orthorhombic Mn2 Mo1 O6 (space group Pbcn, orthorhombic) by r2SCAN => maximum magnetic moment on an individual atom 3.22 μ_B, magnetisation μ0M 1.00 T, magnitude of the spin polarisation of the Fermi-level density of states 100 %, E(lowest non-FM order) − E(FM) 15 meV per magnetic atom
τ-Co20Al3B6 by PBEsol => volume per atom 9 Å3/atom